potassium mercury tin oxide (K₂HgSnO₄) (C2) was studied in r2SCAN meta-GGA, where its formation energy equals -1.39 eV per atom.